cubic BAs (space group F-43m), (110) surface, 16.9 Å film; LAK (remark: doubtful: it includes the strain energy of another functional's geometry); surface energy: 1.61 J/m²
C1 N3 Nb2 Ta2 (space group P3̄m1, no. 164), (112̄0) surface, 4.6 Å thick; HSE12 (remark: doubtful: it includes the strain energy of another functional's geometry); surface energy: 2.72 J/m²
intermetallic Pt₃Cu (space group R3̄m, no. 166), (112̄0) surface, 8.2 Å thick; r2SCAN; surface energy: 2.20 J/m²
TiTaNb2N4 (space group P4mm), (110) surface, 10.8 Å film; r2SCAN+D3(BJ)-ATM; surface energy: 1.67 J/m²
intermetallic HfAu₂Zn (space group Fm3̄m, no. 225), (110) surface, 6.9 Å thick; r2SCAN; surface energy: 1.43 J/m²
L21 ScCu₂Ga, (110) surface, 8.6 Å thick; HISS (remark: doubtful: it includes the strain energy of another functional's geometry); surface energy: 1.58 J/m²
intermetallic CaMg₂Y₃ (space group P4/mmm, no. 123), (110) surface, 5.3 Å thick; r2SCAN; surface energy: 0.85 J/m²
diyttrium triselenide (Y₂Se₃) (space group C2/c, no. 15), (010) surface, 6.0 Å thick; PBEsol; surface energy: 0.53 J/m²
intermetallic Rh₄PdAl₅ (space group P4/mmm, no. 123), (110) surface, 8.3 Å thick; PBEsol; surface energy: 1.98 J/m²
intermetallic Y₂RhPd (space group Fm3̄m, no. 225), (110) surface, 4.8 Å thick; r2SCAN+SOC (remark: doubtful: it includes the strain energy of another functional's geometry); surface energy: 1.10 J/m²
intermetallic Ta₈Co (space group I4/mmm, no. 139), (110) surface, 13.5 Å thick; HSE06 (remark: doubtful: it includes the strain energy of another functional's geometry); surface energy: 2.74 J/m²
hafnium molybdenum silicide HfMoSi₄ (space group P4/mmm, no. 123), (110) surface, 6.8 Å thick; TM; surface energy: 2.24 J/m²